Q: What does ωB97X-D3(BJ) give for the insertion channel of the gas-phase SiF2 + SnCl2 reaction leading to Sn(SiClF2)Cl?
A: The R_Sn–Cl (reacting bond in reactant 1) is 2.35 angstrom, the Mayer bond index for the Sn-Cl bond that reacts in the first reactant is 1.01 and the Hirshfeld stockholder charge of the first reactant's tin atom is 0.49 e.

Q: What does ωB97X-D3(BJ) give for the gas-phase ligand-exchange reaction SnH3Cl + AlH3 → SnH4 + AlH2Cl?
A: The R_Sn–Cl (reacting bond in reactant 1) is 2.32 angstrom, the Mayer bond index for the Sn-Cl bond that reacts in the first reactant is 0.94, the Hirshfeld stockholder charge of the first reactant's tin atom is 0.45 e, the second reactant's reacting Al–H bond length is 1.59 angstrom, the MBO(Al–H) for the reacting bond in the second reactant is 0.95 and the q_Hirshfeld(Al) in reactant 2 is 0.49 e.